compound & case & functional & remark & adsorption free energy in the harmonic approximation at 200 °C and 10 Pa [eV] & adsorption free energy in the harmonic approximation at 300 °C and 10 Pa [eV] & adsorption free energy in the harmonic approximation at 400 °C and 10 Pa [eV] \\
\hline
atomic Br adsorbed on Si-terminated ZrSi2(021) (axes c < a < b) & - & optB88-vdW//rev-vdW-DF2 & the same calculation in rev-vdW-DF2 missed its lab check on binding energies & -2.44 & -2.24 & -2.03 \\
HBr* on Mo(321) & - & rev-vdW-DF2 & this method missed its lab check on binding energies & 0.46 & 0.67 & 0.88 \\
CH₃NH₂ surface species on an Al₃Ta(110) slab with aluminum termination & - & rev-vdW-DF2 & this method missed its lab check on binding energies & 0.15 & 0.40 & 0.63 \\
CO₂ surface species on a Mo₃Si(110) slab with silicon termination & - & rev-vdW-DF2 & this method missed its lab check on binding energies & 0.75 & 1.01 & 1.26 \\
SiCl2 adsorbed on Si-terminated IrSi(011) (axes b < a < c) & - & optB88-vdW//rev-vdW-DF2 & the same calculation in rev-vdW-DF2 missed its lab check on binding energies; some starts fell apart, so it may be short-lived & -1.63 & -1.37 & -1.11 \\
cyclo[C(CH₂CH₃)(SiCl₃)CHCHCHCH] on Ru/Si-terminated CsCl-type RuSi(110) & - & rev-vdW-DF2 & this method missed its lab check on binding energies & 0.51 & 0.82 & 1.13 \\
Al(CH3CH(CH2)CH3)2(CH3) adsorbed on Al-terminated γ-TiAl(110) & - & optB88-vdW//rev-vdW-DF2 & the same calculation in rev-vdW-DF2 missed its lab check on binding energies & 0.33 & 0.65 & 0.96 \\
Ni/Si-terminated NiSi(111) with adsorbed NH₃ & - & optB88-vdW//rev-vdW-DF2 & the same calculation in rev-vdW-DF2 missed its lab check on binding energies & 0.03 & 0.25 & 0.47 \\
ZnCl2 adsorbed on Rh(111) & - & r²SCAN+rVV10//rev-vdW-DF2 & the same calculation in rev-vdW-DF2 missed its lab check on binding energies; some starts fell apart, so it may be short-lived; the slab's lower magnetic state isn't used & -1.12 & -0.89 & -0.66 \\
SiH₄* on Ni(111) & - & optB88-vdW//rev-vdW-DF2 & the same calculation in rev-vdW-DF2 missed its lab check on binding energies; some starts fell apart, so it may be short-lived & -0.63 & -0.42 & -0.22 \\
CH3CCH adsorbed on Mo/N-terminated β-Mo2N(001) & - & RPBE//rev-vdW-DF2 & the same calculation in rev-vdW-DF2 missed its lab check on binding energies & -0.32 & -0.04 & 0.24 \\
Ru(PhEt)(chd) adsorbed on Ru(0001) & PhEt: ethylbenzene, chd: 1,3-cyclohexadiene & optB88-vdW//rev-vdW-DF2 & the same calculation in rev-vdW-DF2 missed its lab check on binding energies & -0.51 & -0.22 & 0.07 \\
Al/Sc-terminated Al₃Sc(111) with adsorbed NH₃ & - & r²SCAN+rVV10//rev-vdW-DF2 & the same calculation in rev-vdW-DF2 missed its lab check on binding energies & -0.02 & 0.19 & 0.40 \\
atomic I adsorbed on Al-terminated θ-CuAl2(001) & - & r²SCAN+rVV10//rev-vdW-DF2 & the same calculation in rev-vdW-DF2 missed its lab check on binding energies & -2.00 & -1.80 & -1.60 \\
cyclo[C(CH3)(SiCl3)CHCHCHCH] adsorbed on Si-terminated PtSi(011) (axes b < a < c) & - & rev-vdW-DF2 & this method missed its lab check on binding energies & -0.30 & 0.01 & 0.32 \\
SiBr₃I surface species on a NbSi₂(101̄2) slab with silicon termination & - & rev-vdW-DF2 & this method missed its lab check on binding energies & 0.63 & 0.90 & 1.15 \\